HSE predicts that the (001) surface of Pt2Ni5 in C2/m (5.7 Å film) (remark: doubtful: the cells may be in different spin or electronic states, so their differences needn't come from the stated change) has a net magnetic moment of 0.81 μB per atom. HSE predicts that a (110)-oriented surface of brannerite UTi2O6 (3.4 Å thick film) has a net magnetic moment of 0.22 μB per atom. SOGGA predicts that a sheet of CoC4N2H8O4 in C2/m (1 layer) has a net magnetic moment of 0.16 μB per atom. HSE predicts that the (100) surface of Li3UO4 in I4/mmm (4.4 Å film) has a net magnetic moment of 0.12 μB per atom. r2SCAN-L predicts that Fe2Pd2Ni3Pt3 in P1 has a net magnetic moment of 1.00 μB per atom. MS-PBEl predicts that a (001)-oriented slab of FeCo6Ni2 (ca. 10 Å thick, in the ordered crystal's own setting) has a net magnetic moment of 1.66 μB per atom. HSE predicts that a (010)-oriented surface of Pd3Ni2 in C2/c (13.1 Å thick film) has a net magnetic moment of 0.61 μB per atom. GGA-PBEsol predicts that TaCo8 in I4/mmm has a net magnetic moment of 1.09 μB per atom. r2SCAN+rVV10 predicts that a (001)-oriented surface of Pt6Ni5P in Immm (11.5 Å thick film) has a net magnetic moment of 0.48 μB per atom. HSE predicts that a (10-10)-oriented surface of Pd5Ni in R32 (6.7 Å thick film) has a net magnetic moment of 0.48 μB per atom. rev-vdW-DF2+SOC gives a (110)-oriented surface of SrV3O8 in C2/m (4.7 Å thick film) a net magnetic moment of 0.08 μB per atom. AM05 gives a (010)-oriented surface of CoNi in Pnma (7.9 Å thick film) a net magnetic moment of 1.22 μB per atom. r²SCAN predicts that the (100) surface of ErMn2Ge2 in I4/mmm (5.8 Å film) (remark: doubtful: the cell isn't fully relaxed) has a net magnetic moment of 2.16 μB per atom. HSE gives a (10-10)-oriented surface of CrNi5 in P-62m (7.4 Å thick film) a net magnetic moment of 1.26 μB per atom. HSE gives a (11-20)-oriented surface of LaRuSbO6 in P312 (5.3 Å thick film) a net magnetic moment of 0.22 μB per atom. PBEsol+U predicts that a (001)-oriented surface of CuZrF6 in C2/m (12.4 Å thick film) has a net magnetic moment of 0.12 μB per atom.